{"compound": "CuNdS2", "space_group": "P2_1/c, #14", "system": "copper self-interstitial", "method": "HSE06 hybrid DFT", "remark": "4f levels left out", "trap level E_t − E_v (+/0) [eV]": 2.05, "donor ionization energy (+/0) [eV]": 0.02, "acceptor ionization energy (0/-) [eV]": 2.06, "trap depth E_c − E_t (0/-) [eV]": 0.00}
{"compound": "PtP2O7 (11-1)", "space_group": "P2_1/c, #14", "system": "terminated by O over O (out of 3 O), O, P, PO2, O, 2 O (out of 3 O) and O", "method": "r2SCAN meta-GGA", "surface relaxation Δz of the outer O atoms (relative to the slab center, outward positive) [Å]": -0.37}
{"compound": "Sr6ZrO8", "space_group": "Fm-3m", "system": "(210) surface, ending in O over Sr4O2, from the bulk band edges", "method": "HSE06 hybrid DFT", "EA [eV]": -0.47}
{"compound": "CdMgSe (Cd content 36.4%)", "space_group": "P6_3mc, #186", "system": "statistically disordered mixed crystal", "method": "r²SCAN+rVV10", "formation energy from the elements [eV atom⁻¹]": -1.19}
{"compound": "AlGa3N4 (110)", "space_group": "P-43m, #215", "system": "terminated by Ga2N2 over GaAlN2, from the bulk band edges", "method": "r2SCAN meta-GGA", "VBM depth below vacuum [eV]": 6.28}
{"compound": "wurtzite GaN", "space_group": "P6_3mc, #186", "system": "complex of the gallium self-interstitial and a boron atom occupying a gallium lattice site", "method": "r2SCAN meta-GGA", "trap level E_t − E_v (+/0) [eV]": 2.40}
{"compound": "BiTlTe2", "space_group": "R-3m, #166", "system": "nickel atom occupying a bismuth lattice site", "method": "r²SCAN+rVV10 with HSE06 band edges", "remark": "further charges may be stable", "number of unpaired electrons in the -1 charge state": 2}
{"compound": "SrBi6O20P4", "space_group": "P-1, #2", "system": "tin atom occupying a bismuth lattice site, atomic position 2i: 0.19, 0.7, 0.67", "method": "r²SCAN with HSE06 band edges", "remark": "further charges may be stable", "ZPL energy for electron capture by the 0 charge state [eV]": 2.62, "relaxation energy for electron capture in charge state 0 [eV]": 1.29, "mean phonon energy ħω for electron capture at q = 0 [meV]": 59, "Huang–Rhys factor S (lower bound, electron capture, q = 0)": 22.0, "classical activation energy for non-radiative electron capture by a centre of charge 0 [eV]": 0.34, "PL peak position for radiative electron capture by the 0 charge state [eV]": 1.33}
{"compound": "B1 YP (110)", "system": "terminated by a half layer of YP over YP", "method": "r2SCAN meta-GGA", "direction-averaged surface stress (tensile positive) [N/m]": 0.6}
{"compound": "Tl3BSe3", "space_group": "P2_1/m, #11", "system": "selenium on the thallium site, 4f position, fractional coordinates 0.27, 0.56, 0.67", "method": "HSE06 hybrid DFT", "remark": "further charges may be stable", "trap level E_t − E_v (+/0) [eV]": 1.23, "donor ionization energy (+/0) [eV]": 0.00}
{"compound": "L12 GaFe3", "space_group": "Pm-3m, #221", "system": "isolated Cu solute atom", "method": "r2SCAN meta-GGA", "remark": "it replaces Fe; with a chemical potential of -0.14 eV for the replaced atom", "solution energy E_sol (elemental solute reference) [eV]": 0.28}
{"compound": "AgIBr4", "space_group": "C2/c, #15", "method": "HSE06 hybrid DFT", "calculated band gap of the monolayer [eV]": 2.53}
{"compound": "Na2Ga2GeO6", "space_group": "C2/m", "system": "Mg on Ga's site", "method": "r²SCAN with HSE06 band edges", "remark": "further charges may be stable", "photoluminescence linewidth at 300 K for recombination of a conduction-band electron with the defect in charge state 0 [eV]": 0.74}
{"compound": "A15 Mo3Si", "space_group": "Pm-3n", "system": "(100) surface, ending in half a plane of Mo over Mo2Si", "method": "r2SCAN meta-GGA", "specific surface energy [J/m^2]": 2.78}
{"compound": "laurionite-type BaOHI", "system": "potassium atom occupying a barium lattice site, under the most favorable growth conditions for the defect", "method": "r²SCAN+rVV10 with HSE06 band edges", "remark": "further charges may be stable", "defect formation energy at the valence band maximum (q = +1) [eV]": 2.00, "defect formation energy at the valence band maximum (q = 0) [eV]": 1.76, "defect formation energy at the valence band maximum (q = -1) [eV]": 2.92}
{"compound": "Ba2Mn2As2O", "space_group": "C2/m", "system": "(111) surface, ending in Mn over Ba, from the bulk band edges", "method": "r2SCAN meta-GGA", "EA [eV]": 2.19}
{"compound": "Ni3Si0.5Ga0.5", "space_group": "Pm-3m, #221", "system": "statistically disordered mixed crystal", "method": "r2SCAN meta-GGA", "E_mix [meV per atom]": 0.4, "interaction parameter of mixing Ω_mix [eV per shared site]": 0.006, "net spin magnetic moment per atom [μB/atom]": 0.16, "crystal density [g cm⁻³]": 8.70, "excess volume over the linear Vegard interpolation between end members [%]": 0.0}
{"compound": "alpha-Al2O3", "space_group": "R-3c, #167", "system": "complex of a zinc atom occupying an aluminum lattice site and a gallium atom occupying an aluminum lattice site", "method": "r2SCAN meta-GGA", "trap level E_t − E_v (+/0) [eV]": 0.25, "acceptor ionization energy (0/-) [eV]": 0.77}
{"compound": "Li2CaGeO4", "space_group": "I-42m", "system": "Li vacancy, in the growth that favours it most", "method": "r²SCAN with HSE06 band edges", "remark": "further charges may be stable", "defect formation energy at the valence band maximum (q = +1) [eV]": 2.20, "defect formation energy at the valence band maximum (q = 0) [eV]": 1.97, "defect formation energy at the valence band maximum (q = -1) [eV]": 3.49}
{"compound": "HfZrO4", "space_group": "Pc", "system": "La on Hf's site next to La on Zr's site, an ordered alloy", "method": "HSE06 hybrid DFT", "remark": "the host may rearrange around La_Hf–La_Zr(+1)", "defect magnetic moment μ in the q = +1 state [μ_B]": 1}
{"compound": "C12H12BIN8Pb (011)", "space_group": "P-1, #2", "system": "terminated by I (out of CNH3I) over H, Pb, C (out of C2H), N, a half layer of H, CH (out of C2H), NH, C, C2N, CNH3 (out of CNH3I) and CH, from the bulk band edges", "method": "HSE06 hybrid DFT", "EA [eV]": 1.19}
{"compound": "CuYTe2", "space_group": "P3m1, #156", "system": "self-trapped hole polaron", "method": "r²SCAN+rVV10", "remark": "no self-trapped carrier was found", "trapping energy [eV]": 0.00}
{"compound": "NbTl2KO4", "space_group": "Pmn2_1, #31", "method": "HSE06 hybrid DFT", "calculated band gap of the monolayer [eV]": 4.24}
{"compound": "tetragonal V5Si3 (110)", "system": "terminated by a half layer of Si over 2 V", "method": "r2SCAN meta-GGA", "specific surface energy [J/m^2]": 2.78}
{"compound": "cubic ZnS", "system": "complex of a hydrogen interstitial and an aluminum atom occupying a zinc lattice site", "method": "HSE06 hybrid DFT", "binding energy (positive means attraction) for (Al_{Zn}–H_{i})²⁺ from Al_{Zn}⁺ + H_{i}⁺ [eV]": -0.55, "binding energy (positive means attraction) for (Al_{Zn}–H_{i})⁰ from Al_{Zn}⁺ + H_{i}⁻ [eV]": 1.12}
{"compound": "La2O2Te", "space_group": "I4/mmm", "system": "interstitial Te, in the growth that favours it most", "method": "r²SCAN with HSE06 band edges", "formation energy ΔE_f with the Fermi level at the center of the bandgap [eV]": 2.22}
{"compound": "AlRhFeTi (100)", "space_group": "F-43m, #216", "system": "terminated by FeRh over TiAl, from the bulk band edges", "method": "r2SCAN meta-GGA", "EA [eV]": 3.60}
{"compound": "YP5O14", "space_group": "C2/c, #15", "system": "sulfur atom occupying an oxygen lattice site, at (0.08, 0.07, 0.09), Wyckoff 8f", "method": "HSE06 hybrid DFT", "trap level E_t − E_v (2+/+) [eV]": 1.42, "trap depth E_c − E_t (2+/+) [eV]": 6.07, "trap level E_t − E_v (+/0) [eV]": 1.66, "donor ionization energy (+/0) [eV]": 5.84}
{"compound": "VAg3Se3S (02-21)", "space_group": "R3m, #160", "system": "terminated by V over S, from the bulk band edges", "method": "HSE06 hybrid DFT", "EA [eV]": 3.35}
{"compound": "Cu4P3Se4 (101)", "space_group": "P-1, #2", "system": "terminated by CuSe over P, from the bulk band edges", "method": "HSE06 hybrid DFT", "VBM depth below vacuum [eV]": 5.62}
{"compound": "wurtzite AlN", "space_group": "P6_3mc, #186", "system": "cobalt interstitial", "method": "DD-RSH-CAM", "remark": "further charges may be stable", "ZPL energy for electron capture by the +2 charge state [eV]": 3.59, "relaxation energy for electron capture in charge state +2 [eV]": 0.81, "mean phonon energy ħω for electron capture at q = +2 [meV]": 90, "Huang–Rhys factor S (lower bound, electron capture, q = +2)": 9.0, "classical activation energy for non-radiative electron capture by a centre of charge +2 [eV]": 2.40, "PL peak position for radiative electron capture by the +2 charge state [eV]": 2.78}
{"compound": "C4H6ClCuN10 (010)", "space_group": "P2/c, #13", "system": "terminated by Cl over a half layer of H and 2 C, from the bulk band edges", "method": "r²SCAN+rVV10", "VBM depth below vacuum [eV]": 5.83}